First-principles data

TiTaRuCo (P4mm, #99) by PBEsol → density of states within about 0.2 eV of the Fermi level 0.790 states/eV per atom, mean Fermi velocity 2.920 10⁵ m/s, spin polarisation near the Fermi level 15.96 %, largest spin moment on one atom 1.210 μB
FeCoPt (Imm2, #44), [010] axis strained uniaxially by +2% by PBEsol → density of states within about 0.2 eV of the Fermi level 1.127 states/eV per atom, mean Fermi velocity 2.774 10⁵ m/s, spin polarisation near the Fermi level -64.04 %, largest spin moment on one atom 2.700 μB, energy relative to the unstrained cell 1.821 meV/atom, uniaxial stress, positive in tension 2.461 GPa
CoNiGeSi (P4mm, #99), (100) biaxial strain, ε = +3% by r²SCAN → density of states within about 0.2 eV of the Fermi level 0.504 states/eV per atom, mean Fermi velocity 3.255 10⁵ m/s
PbGe (F-43m, #216), (110) biaxial strain, ε = +1.5% by revPBE → density of states within about 0.2 eV of the Fermi level 0.207 states/eV per atom, mean Fermi velocity 7.531 10⁵ m/s
InGa3N3Sb (Pmm2, #25), [100] axis strained uniaxially by +0.8% by PBE → density of states within about 0.2 eV of the Fermi level 0.135 states/eV per atom, energy relative to the unstrained cell 0.328 meV/atom, uniaxial stress, positive in tension 0.857 GPa
InGa2BAs4 (P3m1, #156) by LAK → density of states within about 0.2 eV of the Fermi level 0.042 states/eV per atom
NiSi (Pmmn, #59) by PW91 → density of states within about 0.2 eV of the Fermi level 0.291 states/eV per atom, mean Fermi velocity 5.726 10⁵ m/s
NbCo2 (Fd-3m, #227) by PBE → density of states within about 0.2 eV of the Fermi level 1.555 states/eV per atom